When GaAl3As2Sb2 (P-4m2) is calculated with HSE, the theoretical electronic band gap is 1.5 eV.

When TaRu5Si4 (P4/mmm) is calculated with GAM, the theoretical electronic band gap is 0.0 eV.

We ran HSE on Cd2Si2PSbAs2 (C2) (+2% uniaxial strain along [010]) and found that its theoretical electronic band gap is 1.2 eV.

When Ga2BN2P (Imm2) is calculated with HSE, the theoretical electronic band gap is 2.2 eV.

We ran GGA-PBEsol on Al6AsP2Sb3 (C2/m) and found that its theoretical electronic band gap is 0.0 eV.

We ran r²SCAN+D3(BJ)-ATM on KLaSe2 (P63/mmc) and found that its theoretical electronic band gap is 2.6 eV.

When ordered In0.5Ga0.5P0.75Sb0.25 (Cmm2) is calculated with HSE, the theoretical electronic band gap is 0.7 eV.

We ran DD-RSH-CAM on scheelite-type strontium molybdate (+4.5% biaxial strain in the (100) plane, other dimensions held) and found that its theoretical electronic band gap is 7.2 eV.

We ran SG4 on CoSi (Pnma) (+1.2% biaxial strain in the (001) plane) and found that its theoretical electronic band gap is 0.0 eV.

When Hf3S2Se3Te (P3m1) (-2.4% biaxial strain in the (0001) plane) is calculated with TASK, the theoretical electronic band gap is 0.0 eV.

We ran M06-SX on Cu3In (Pm-3m) and found that its theoretical electronic band gap is 0.0 eV.

When Sc4PtIr3 (I4/mmm) is calculated with GGA-PBEsol, the theoretical electronic band gap is 0.0 eV.